First-principles data

Q: What does DFT (PBE) give for a neutral Au-site vacancy in maldonite (Au2Bi) (24-atom supercell, Bi-rich conditions)?
A: The defect formation energy is 0.60 eV.